First-principles data

We ran r2SCAN+rVV10 on AgGaLa2Te5 in Cmc21 and found that its volume is 30 Å^3/atom.
We ran r2SCAN+rVV10 on PTeCl9 in Ima2 and found that its bulk/shear modulus ratio is 2.17, its longitudinal wave speed c_L is 2.91 km/s, its shear sound velocity is 1.56 km/s, its mean sound velocity v_m is 1.74 km/s, its characteristic Debye temperature Θ is 171 K and its minimum lattice thermal conductivity is 0.37 W m⁻¹ K⁻¹.